Calculated properties

rev-vdW-DF2 gives stepped Ir(211) with one top-plane Ir atom replaced by Co a height of Co above the clean surface's top atoms of -0.09 Å, a displacement of Co from the lattice site of 0.10 Å, a distance from Co to the nearest Ir of 2.53 Å, a Bader charge of Co of 0.36 e, a change in the slab's magnetic moment of 1.9 μB and a largest displacement of a host atom of 0.03 Å. rev-vdW-DF2 gives Co substituting for one Ta atom at a depth of 2.2 Å in Ta(110) a height of Co above the clean surface's top atoms of -2.29 Å, a displacement of Co from the lattice site of 0.05 Å, a distance from Co to the nearest Ta of 2.63 Å, a Bader charge of Co of -0.78 e and a largest displacement of a host atom of 0.20 Å. rev-vdW-DF2 gives Co in place of one Ru atom 4.2 Å below the Ru(0001) surface (remark: a lower magnetic state may have been missed) a height of Co above the clean surface's top atoms of -4.21 Å, a displacement of Co from the lattice site of 0.02 Å, a distance from Co to the nearest Ru of 2.62 Å, a Bader charge of Co of 0.07 e, a change in the slab's magnetic moment of 0.1 μB and a largest displacement of a host atom of 0.04 Å.